- In5MgSc2 [No. 55]: r2SCAN bulk modulus 66 GPa
- NbTa14Hf [No. 65]: r2SCAN bulk modulus 193 GPa
- GaCu4La [No. 65]: r2SCAN bulk modulus 106 GPa
- Rh6MnMo [No. 123]: r2SCAN bulk modulus 255 GPa
- lanthanum fluoride selenide [No. 187]: r2SCAN bulk modulus 86 GPa
- Nb4TaC5 [No. 71]: r2SCAN bulk modulus 318 GPa
- Ni2MgO3 [No. 164]: r2SCAN+U bulk modulus 197 GPa
- Ga3FeNb2 [No. 194]: r2SCAN bulk modulus 167 GPa
- Zn4MgLa3 [No. 166]: r2SCAN bulk modulus 49 GPa
- C18H32CuN2O8P2 [P-1]: r2SCAN+rVV10 bulk modulus 21 GPa
- vlodavetsite (Ca2Al(SO4)2ClF2·4H2O): r2SCAN bulk modulus 46 GPa
- ScNiPtIn [F-43m]: r2SCAN bulk modulus 145 GPa
- La3O3S [No. 148]: r2SCAN bulk modulus 90 GPa
- C14H12O5 [No. 2]: r2SCAN+rVV10 bulk modulus 13 GPa
- Cu4Ca4Si3 [No. 63]: r2SCAN bulk modulus 67 GPa
- SnAuLa2 [No. 38]: r2SCAN bulk modulus 60 GPa
- Sn2ScY3C [No. 71]: r2SCAN bulk modulus 76 GPa
- HfZrON2 [I4mm]: r2SCAN bulk modulus 162 GPa
- Y3CuSiS7 [P63]: r2SCAN bulk modulus 73 GPa
- In5Y3S12 [No. 11]: r2SCAN bulk modulus 64 GPa
- PtNi3N [No. 221]: r2SCAN bulk modulus 238 GPa
- face-centered cubic lead: r2SCAN bulk modulus 44 GPa; vs expt.: bulk modulus = 43 GPa (300 K)
- Cu3Ba2 [No. 166]: r2SCAN bulk modulus 31 GPa
- Fe5Ge [No. 164]: r2SCAN bulk modulus 165 GPa
- Au5Mg3 [No. 123]: r2SCAN bulk modulus 104 GPa
- Zn2PdMg [No. 139]: r2SCAN bulk modulus 106 GPa
- AlRhCoMn [No. 216]: r2SCAN bulk modulus 167 GPa
- Ca2Pd4Ga3Ge [P-4m2]: r2SCAN bulk modulus 78 GPa
- SnGa2Ir [No. 63]: r2SCAN bulk modulus 126 GPa
- CdLi2Ge [No. 225]: r2SCAN bulk modulus 45 GPa
- BiSnAs2 [No. 166]: r2SCAN+rVV10 bulk modulus 73 GPa
- Ga3Ca4Ge [No. 25]: r2SCAN bulk modulus 43 GPa